the study of adsorption in HSE06 (starting from r2SCAN's structures) gives the (110) surface of LaCu6 (space group P21/c) an adsorption energy of H by HSE06 of -0.591 eV.
DFT (r2SCAN) gives a (20-1)-oriented surface of SrMg$_{3}$Ga$_{2}$ (space group C2/m) a work function of 3.19 eV.
G0W0@r2SCAN gives Pt3P2S8 (space group P-3m1) (start: r²SCAN) a least direct gap by G0W0 from r2SCAN of 3.31 eV and an excess of the least direct gap over the band gap by G0W0 from r2SCAN of 0.02 eV.
r2SCAN+rVV10 predicts that a (11-20)-oriented surface of ordered Hg$_{0.8}$Cd$_{0.2}$S (space group P3m1) has a surface energy of 0.34 J/m².
G0W0 with spin-orbit coupling predicts that MgIn2GeN4 (space group I-42m) has a calculated band gap of 2.09 eV.
r2SCAN, against HSE06's band edges predicts that the Li$_{\mathrm{i}}$ defect in CuBC$_{4}$N$_{4}$ (space group P-43m) has a defect's donor level, below the conduction-band bottom of 1.70 eV, a defect's acceptor level, above the valence-band top of 3.13 eV and a defect's deepest level, from the nearer band edge of 1.70 eV.
DFT (r2SCAN) gives spinel Na$_{2}$MoO$_{4}$ a bulk modulus of 60 GPa.
DFT (r2SCAN) predicts that Co$_{16}$InSi$_{15}$ (space group Fm-3m) has a shear modulus of 82 GPa and a Young's modulus of 218 GPa.
DFT (r2SCAN) predicts that Sc$_{2}$Co$_{21}$B$_{6}$ (space group Fm-3m) has a largest atomic moment of 2.14 μB, a magnetisation of 1.17 T, a size of the spin polarisation at Fermi level of 58 % and a lead of parallel spins over the best other order of 92 meV per magnetic atom.
r2SCAN+rVV10 gives tetragonal AgInSe$_{2}$ an elongation of the equilibrium shape of 1.2, a flatness of the equilibrium shape of 1, a share of the equilibrium shape on its main form of face of 43 %, a mean surface energy of the equilibrium shape of 0.47 J/m², a formation energy of a 5 nm particle of -0.394 eV per atom and a sphericity of the equilibrium shape of 0.93.
r2SCAN+rVV10 predicts that a (010)-oriented surface of Hg$_{7}$PtIn$_{32}$Se$_{24}$ (space group P1) has a surface energy of 0.41 J/m².
r2SCAN+rVV10 predicts that SrCaMgSi$_{2}$O$_{7}$ (space group P2$_{1}$) has a bulk modulus of 97 GPa.